At the LDA on r2SCAN+rVV10 geometries level, a free-standing (101) slab of tetragonal (P42/nmc) HfO<sub>2</sub> with 6 cation layers (planes indexed in a 3.6 Å × 3.6 Å × 5.2 Å cell, no surface passivation, 1 substitutional Mg (Hf site, 2nd cation layer) and 1 vacant O site per 45 Å² cell) (remark: the same calculation in r2SCAN+rVV10 missed its lab check; the doped film is only metastable; includes the doped film's leaving its phase with the dopants in the middle) shows a segregation energy from the film's middle (negative if favorable) of 0.255 eV per Mg.